Within r²SCAN+rVV10, the etch step F2(g) → F (on a further I) + F (on a further I), with none of the surface's bonds parted, and I-I formed (the first reaction of F2 near the Ge-Ge dimer bond of (*Ge)2(*GeI)GeI) on Ge(100)-(2×1):I with one I per dimer atom (1.28 nm² cell) (remark: this method missed its lab check on barriers; another bond may react more easily; no saddle was found) is found to have a reaction barrier relative to the initial structure of the pathway of 0.00 eV.
The reaction AlMe2* → AlMe* + Me* (further dissociation; following AlMe3 → AlMe2* + Me*; the grafted Al is bonded to three N and one Si of the surface) on bare β-Si3N4(0001) (1.50 nm² cell) was studied in RPBE//r²SCAN+rVV10 (remark: not checked against measurements; a ligand had already left the adsorbed group, unlike in the equation; a lower path may exist; the starting fragment isn't quite the equation's), where its reaction barrier equals 1.23 eV and its reverse barrier equals 0.84 eV.
Within RPBE//r²SCAN+rVV10, the etch step (*O)2SiF2 + HF(g) → (*O)SiF3 + *OH (HF breaking the Si-O back bond; once the site has reacted with 1 HF) on α-quartz SiO2(10-10) with 7.6 vicinal silanols per nm² (1.31 nm² cell) (remark: r2SCAN+rVV10 missed its lab check on barriers) is found to have an intrinsic activation barrier (referenced to the adsorbed reactants) of 1.71 eV, an energy of the transition state with respect to the infinitely separated reactants of 1.25 eV and a reverse barrier of 1.35 eV.
Within HSE06-D3(BJ)//r²SCAN+rVV10, the reaction H2O(g) + C2H5* → OH* + C2H6(g) (exchange with a surface group; the molecule's H atom bonds to the surface group's C atom, and the rest of the molecule stays on the surface) at a surface Ga atom on otherwise clean GaN(11-20) (a neighbouring N bears H, 1.14 nm² cell) (remark: not checked against measurements) is found to have a transition-state energy relative to the adsorbed state of 1.39 eV, an E_TS − E(separated reactants) of -0.10 eV and an E_b,rev referenced to the adsorbed products of 0.51 eV.
Within r²SCAN+rVV10, the reaction O-H* + InMe3 → O-InMe2* + CH4 (first ligand exchange) on m-ZrO₂(1̄11) carrying 2.3 terminal OH/nm², 2.3 bridging OH/nm² and 2.3 H₂O/nm² (1.33 nm² cell) (remark: this method missed its lab check on barriers; other bonds change too) is found to have a transition-state energy relative to the adsorbed state of 0.61 eV and an effective energy barrier including the desorption step (largest climb from any state to any later state) of 0.61 eV.
The etch step *Zn + *OH + HI(g) → *Zn-I + H2O(g) (HI turning OH into H2O) on hydroxylated wurtzite ZnO(10-10), with 3.0 terminal OH, 3.0 bridging OH and 3.0 H2O per nm² (1.34 nm² cell) was studied in r²SCAN+rVV10 (remark: not checked against measurements; no saddle was found; the barrier from the intact adsorbed state is unknown), where its reaction barrier relative to the initial structure of the pathway equals 0.00 eV and its overall E_a (max. rise from any state to a later one, incl. desorption) equals 0.15 eV.
The ligand transfer F* + BCl3 → Cl* + BFCl2, which hands Cl to the added Al atom (originally bonded to 5 F; already with 1 Cl in place of as many F) on (011̄2) face of α-AlF₃ after addition of one AlF₃ formula unit (1.92 nm² cell) was studied in ωB97M-V//r²SCAN+rVV10 (remark: r2SCAN+rVV10 missed its lab check on barriers; a higher saddle may lie on the way; the barrier may be largely the molecule's release from another site; the saddle may be that of another motion), where its ΔE‡ relative to the adsorbed state equals 1.33 eV, its E_TS − E_separated reactants equals 0.22 eV, its reverse barrier height referenced to the adsorbed products equals 0.97 eV and its overall activation barrier including product desorption (maximum energy increase from any state to a subsequent one) equals 1.33 eV.
Within rev-vdW-DF2//r²SCAN+rVV10, the reaction SiH2Cl* → SiHCl* + H* (decomposition of an adsorbed fragment; the group's H moves to a surface Si atom that is two bonds from its site) at the two atoms of one dimer (Si-SiH2Cl and Si-Cl) on otherwise clean Si(001)-2×1 under +1.5% in-plane strain (2.44 nm² cell) (remark: r2SCAN+rVV10 missed its lab check on barriers; a bare dimer is flat rather than buckled in some state; a spin crossing wasn't calculated; on this stretched face a flat dimer may be lower; the reference surface relaxed to a lower form) is found to have a ΔE‡ of 1.17 eV.
The reaction O-H* + O-Hf(NEtMe)3* → (O)2Hf(NEtMe)2* + HNEtMe (later ligand exchange; following O-H* + Hf(NEtMe)4 → O-Hf(NEtMe)3* + HNEtMe; the grafted Hf is bonded to one O and one OH of the surface) on amorphous Ta₂O₅ with a surface OH concentration of 4.7 per nm² (1.27 nm² cell) was studied in rev-vdW-DF2//r²SCAN+rVV10 (remark: r2SCAN+rVV10 missed its lab check on barriers; may be largely strain; one patch of a glass that a learned potential made), where its activation barrier from an intermediate equals 0.08 eV, its E_b,rev referenced to the adsorbed products equals 1.15 eV and its effective energy barrier including the desorption step (largest climb from any state to any later state) equals 0.83 eV.
Within PBE0-D3(BJ) on r²SCAN+rVV10 geometries, the reaction Si-O + HCl → Si-Cl + H-O of one molecule with one Si-O bond in a-Hf₂Si₂O₅N₂ (at the bond with the lowest transition state found) (remark: barely checked against measurements; a learned potential made the glass; probably about 0.2 eV too low, to judge by coupled cluster on molecules; the search is unsure in glasses with a metal; the molecule may have easier ways to react; the attacked bond doesn't fully break; a higher saddle may lie on the way; includes the molecule's move from another atom, where it may react more easily) is found to have an E_TS − E(lowest state of the molecule beside the bond) of 0.39 eV.
Within ωB97M-V//r²SCAN+rVV10, the ligand transfer F* + HBr → Br* + HF, which hands Br to a top Hf atom (originally bonded to 6 F) on HfF₄(100) (1.52 nm² cell) (remark: r2SCAN+rVV10 missed its lab check on barriers; a lower path may exist) is found to have a ΔE‡ relative to the adsorbed state of 0.68 eV, an E_TS − E_separated reactants of 0.04 eV and a reverse barrier height referenced to the adsorbed products of 0.30 eV.
Within RPBE//r²SCAN+rVV10, the ligand transfer F* + HI → I* + HF, which hands I to a top La atom (originally bonded to 9 F) on LaF₃(0001) (1.33 nm² cell) (remark: r2SCAN+rVV10 missed its lab check on barriers; a higher saddle may lie on the way; a lower path may exist; other bonds change too; the saddle may be that of another motion) is found to have a ΔE‡ relative to the adsorbed state of 0.10 eV, an E_TS − E_separated reactants of 0.30 eV and a reverse barrier height referenced to the adsorbed products of 0.32 eV.
The reaction SiH3* → SiH2* + H* (decomposition of an adsorbed fragment; the group's H moves to a surface Ga atom that is two bonds from its site, and its Si atom bonds to a surface As atom that is three or more bonds from its site) at two bonded surface atoms (Ga-SiH3 and As-H) on otherwise clean GaAs(110) (1.35 nm² cell) was studied in RPBE//r²SCAN+rVV10 (remark: r2SCAN+rVV10 missed its lab check on barriers), where its ΔE‡ equals 1.10 eV and its reverse barrier equals 0.76 eV.
Within rev-vdW-DF2//r²SCAN+rVV10, the reaction O-AlH2(NEtMe2)* + H2O → O-AlH(OH)(NEtMe2)* + H2 (co-reactant's ligand exchange; following O-H* + AlH3(NEtMe2) → O-AlH2(NEtMe2)* + H2; the grafted Al is bonded to one O and one OH of the surface) on hydroxylated α-Al2O3(0001), with 15.3 bridging OH per nm² (1.37 nm² cell) (remark: r2SCAN+rVV10 missed its lab check on barriers; other bonds change too) is found to have a transition-state energy relative to the adsorbed state of 0.51 eV, an E_TS − E(separated reactants) of -0.11 eV and an E_b,rev referenced to the adsorbed products of 1.23 eV.
The reaction O-H* + O-SnMe3* → (O)2SnMe2* + CH4 (later ligand exchange; following O-H* + SnMe4 → O-SnMe3* + CH4; the grafted Sn is bonded to one O of the surface) on hydroxylated rutile SnO2(110), with 4.7 terminal OH and 4.7 bridging OH per nm² (1.29 nm² cell) was studied in ωB97M-V//r²SCAN+rVV10 (remark: r2SCAN+rVV10 missed its lab check on barriers; sensitive to the slab's thickness), where its ΔE‡ equals 1.38 eV and its E_b,rev referenced to the adsorbed products equals 1.66 eV.
Within RPBE//r²SCAN+rVV10, the ligand transfer F* + Htfac → tfac* + HF (tfac = trifluoroacetylacetonate), which hands tfac to a top Hf atom (originally bonded to 5 F and 3 O) on fluorinated m-HfO₂(1̄11) with 18.3 F/nm² (1.31 nm² cell) (remark: r2SCAN+rVV10 missed its lab check on barriers; the barrier may be largely the molecule's release from another site; the starting site has a lower form; the surface is metastable, as it has a lower form) is found to have a ΔE‡ relative to the adsorbed state of 1.86 eV, an E_TS − E_separated reactants of 2.39 eV and a reverse barrier height referenced to the adsorbed products of 0.03 eV.
The reaction N-H* + Si2Cl6 → N-Si(SiCl3)Cl2* + HCl (first ligand exchange; SiCl3 = trichlorosilyl) on (NH₂ + H)/AlN(101̄0) at a coverage of one NH₂ on each surface Al and one H on each surface N (0.93 nm² cell) was studied in rev-vdW-DF2//r²SCAN+rVV10 (remark: r2SCAN+rVV10 missed its lab check on barriers; the saddle may be that of another motion), where its transition-state energy above the adsorbed reactants equals 0.39 eV, its barrier height measured from the separated reactants equals -0.91 eV, its reverse activation barrier E_a,r with respect to the adsorbed products equals 0.84 eV and its overall E_a (max. rise from any state to a later state, incl. desorption) equals 1.46 eV.
Within rev-vdW-DF2//r²SCAN+rVV10, the reaction (O)2Ti(OiPr)2* + H2O → (O)2Ti(OH)(OiPr)* + iPrOH (co-reactant's ligand exchange; following O-H* + Ti(OiPr)4 → O-Ti(OiPr)3* + iPrOH and then O-H* + O-Ti(OiPr)3* → (O)2Ti(OiPr)2* + iPrOH; the grafted Ti is bonded to two O of the surface) on hydroxylated TiO₂ (anatase) (001), 4.7 terminal OH/nm^2 (1.28 nm² cell) (remark: r2SCAN+rVV10 missed its lab check on barriers) is found to have a transition-state energy relative to the adsorbed state of 0.42 eV, an E_TS − E(separated reactants) of -0.16 eV, an E_b,rev referenced to the adsorbed products of 0.17 eV and an effective energy barrier including the desorption step (largest climb from any state to any later state) of 0.90 eV.
Within rev-vdW-DF2//r²SCAN+rVV10, the reaction Et* + H* → C2H6 (ligand's removal by adsorbed hydrogen; following C2H6 → Et* + H*) on pristine Ta(110) surface (1.23 nm² cell) (remark: not checked against measurements) is found to have a ΔE‡ of 1.79 eV and an E_b,rev referenced to the adsorbed products of 0.62 eV.
The reaction Si-H + H2 → Si-H + H2 of one molecule with one Si-H bond in Si-rich a-SiN:H with 13 at.% H (Si₅₂N₅₆H₁₆ model) (at the bond with the lowest transition state found) was studied in rev-vdW-DF2 on r²SCAN+rVV10 geometries (remark: barely checked against measurements; the glass is a bond-switching model; probably about 0.2 eV too low, to judge by coupled cluster on molecules), where its E_TS − E(lowest state of the molecule beside the bond) equals 1.95 eV.
Within HSE06-D3(BJ)//r²SCAN+rVV10, the reaction O-H* + SiH3(NiPr2) → O-SiH3* + HNiPr2 (first ligand exchange) on OH-covered bixbyite In₂O₃(111), bridging OH site density 3.4 per nm² (1.78 nm² cell) (remark: r2SCAN+rVV10 missed its lab check on barriers; a barrierless path may exist; a lower path may exist; the saddle may be that of another motion) is found to have a transition-state energy relative to the adsorbed state of 0.35 eV, an E_TS − E(separated reactants) of -0.59 eV and an E_b,rev referenced to the adsorbed products of 0.80 eV.
The ligand transfer F* + SnCl4 → Cl* + SnFCl3, which hands Cl to a top Mg atom (originally bonded to 5 F) on MgF₂(110) (1.58 nm² cell) was studied in ωB97M-V//r²SCAN+rVV10 (remark: r2SCAN+rVV10 missed its lab check on barriers; a higher saddle may lie on the way; a lower path may exist; the saddle may be that of another motion), where its ΔE‡ relative to the adsorbed state equals 0.65 eV, its E_TS − E_separated reactants equals -0.64 eV and its reverse barrier height referenced to the adsorbed products equals 0.28 eV.
Within rev-vdW-DF2//r²SCAN+rVV10, the etch step *PdBr + *Br → PdBr2(g) (the Pd is an adatom, and takes Br from the terrace) on Pd(111) with 1.0×10¹⁴ cm⁻² Br adsorbed on the terrace (1.05 nm² cell) (remark: not checked against measurements; a higher saddle may lie on the way; another form of the site takes a further ligand with no barrier; its electronic state is in doubt; the saddle may be that of another motion) is found to have a kinetic barrier of 0.09 eV and a reverse barrier height referenced to the adsorbed products of 0.15 eV.
Within ωB97M-V//r²SCAN+rVV10, the ligand transfer F* + Zn(CH3)2 → CH3* + ZnF(CH3), which hands CH3 to a top Al atom (originally bonded to 4 F and 2 O) on amorphous AlOF (1.39 nm² cell) (remark: r2SCAN+rVV10 missed its lab check on barriers; a higher saddle may lie on the way; a lower path may exist; one site of one small amorphous model; the barrier may be largely the molecule's release from another site; the starting site has a lower form) is found to have a ΔE‡ relative to the adsorbed state of 1.14 eV, an E_TS − E_separated reactants of 0.43 eV and a reverse barrier height referenced to the adsorbed products of 0.99 eV.